{"compound": "Mn2Co21B6", "space_group": "Fm-3m", "system": "+1.5% biaxial strain in the (001) plane, other dimensions held", "method": "r2SCAN", "density of electronic states g(E) within roughly 0.4 eV on either side of the Fermi level [states/eV per atom]": 0.968, "spin polarization P close to the Fermi level [%]": -57.75, "largest local magnetic moment (spin contribution) [Bohr magnetons]": 3.602}
{"compound": "Ir5Co", "space_group": "C2/m", "system": "spins parallel", "method": "PBEsol", "density of electronic states g(E) within roughly 0.4 eV on either side of the Fermi level [states/eV per atom]": 1.144, "spin polarization P close to the Fermi level [%]": 1.76, "largest local magnetic moment (spin contribution) [Bohr magnetons]": 0.837}